Calculated properties

PET-OMat-S (machine-learned potential) run on Fe7Co (space group Pmmm) finished: bulk modulus = 36 GPa